Calculations on HgFeBrF4 (space group C2/m) with r2SCAN+U+rVV10 shifted to the HSE06 gap yield an index of refraction along b at a wavelength of 589 nm of 1.70, a refractive index n at 4° from [100] (λ = 589 nm) of 1.76 and a 589 nm index of refraction with vibration direction nearly normal to (001) of 1.96.

Calculations on CsNaCoCl4 (space group P21/m) with r2SCAN+U+rVV10 shifted to the HSE06 gap yield an index of refraction along b at a wavelength of 589 nm of 1.66, a refractive index n at 9° from [100] (λ = 589 nm) of 1.67 and a 589 nm index of refraction with vibration direction nearly normal to (001) of 1.68.

Calculations on Cr₂AcYO₈ (space group F222, no. 22) with r2SCAN+U shifted to the HSE06 gap yield a refractive index along the a axis at 589 nm of 2.44, an index of refraction along b at a wavelength of 589 nm of 2.26 and a c-axis refractive index at 589 nm of 2.26.

With r2SCAN+U shifted to the HSE06 gap, we obtain for NiP₄O₁₂ (space group C2/c, no. 15) a refractive index n for 589 nm light polarised nearly normal to the b–c plane of 1.86, an index of refraction along b at a wavelength of 589 nm of 2.17 and a refractive index n for 589 nm light polarised at 10° to the c axis of 2.34.

Calculations on indium niobate (space group C2/m, no. 12) with r2SCAN shifted to the HSE06 gap yield a refractive index n at 26° from [100] (λ = 589 nm) of 1.99, a refractive index n for 589 nm light polarised at 43° to the c axis of 2.06 and an index of refraction along b at a wavelength of 589 nm of 2.06.

With r2SCAN+U shifted to the HSE06 gap, we obtain for YbNiO3 (space group P21/c) an index of refraction along b at a wavelength of 589 nm of 2.37, a refractive index along c* at a wavelength of 589 nm of 2.53 and a refractive index along the a axis at 589 nm of 2.60.

Calculations on Mg3In2Cl8 (space group C2/m) with r2SCAN+rVV10 shifted to the HSE06 gap yield a c-axis refractive index at 589 nm of 1.85, an index of refraction along b at a wavelength of 589 nm of 1.86 and a refractive index n at 589 nm for polarisation normal to (100) of 1.89.

Calculations on SrMgCrP₂O₈ (space group P1̄, no. 2) with r2SCAN+U shifted to the HSE06 gap yield an index of refraction at 589 nm for light polarized almost perpendicular to the ac-plane of 1.68, a refractive index n for 589 nm light polarised at 32° to the c axis of 1.69 and a refractive index n at 44° from [100] (λ = 589 nm) of 1.70.

Calculations on Ca2C3 (space group Fdd2) with r2SCAN shifted to the HSE06 gap yield a refractive index along the a axis at 589 nm of 4.50, an index of refraction along b at a wavelength of 589 nm of 2.49 and a c-axis refractive index at 589 nm of 2.35.

With r2SCAN+U shifted to the HSE06 gap, we obtain for WMn₂MgO₆ (space group P2₁/c, no. 14) a refractive index n at 56° from [100] (λ = 589 nm) of 2.25, an index of refraction along b at a wavelength of 589 nm of 2.29 and a refractive index n for 589 nm light polarised at 22° to the c axis of 2.31.

Calculations on U₃LiO₈ (space group Amm2, no. 38) with r2SCAN+U shifted to the HSE06 gap yield a refractive index along the a axis at 589 nm of 2.22, an index of refraction along b at a wavelength of 589 nm of 2.22 and a c-axis refractive index at 589 nm of 2.23.

In experiments on Pb2MoO5 (C2/m), the refractive index is 2.18 (single crystal, at 633 nm). Calculations on lanarkite-type dilead molybdate with r2SCAN shifted to the HSE06 gap yield a refractive index n at 37° from [100] (λ = 589 nm) of 2.17, an index of refraction along b at a wavelength of 589 nm of 2.20 and a refractive index n for 589 nm light polarised at 13° to the c axis of 2.27.

With r2SCAN+rVV10 shifted to the HSE06 gap, we obtain for C4H11GaN2S2 (space group P21/c) a 589 nm index of refraction with vibration direction nearly normal to (001) of 1.85, an index of refraction along b at a wavelength of 589 nm of 1.88 and a refractive index n at 6° from [100] (λ = 589 nm) of 1.94.

With r2SCAN shifted to the HSE06 gap+SOC, we obtain for Rb4AgAuBi2 (space group C2/m) an index of refraction along b at a wavelength of 589 nm of 2.74, a refractive index n for 589 nm light polarised at 11° to the c axis of 3.89 and a refractive index n at 11° from [100] (λ = 589 nm) of 4.64.

With r2SCAN+rVV10 shifted to the HSE06 gap, we obtain for Pu₂ScRb₃Te₆ (space group C2/m, no. 12) a 589 nm index of refraction with vibration direction nearly normal to (001) of 2.40, an index of refraction along b at a wavelength of 589 nm of 2.78 and a refractive index n at 4° from [100] (λ = 589 nm) of 2.80.

Calculations on CoZnF₅ (space group P1̄, no. 2) with r2SCAN+U shifted to the HSE06 gap yield a refractive index n for 589 nm light polarised at 51° to the c axis of 1.54, a refractive index n at 48° from [100] (λ = 589 nm) of 1.60 and a refractive index at 589 nm for light polarized at 44° to b of 1.75.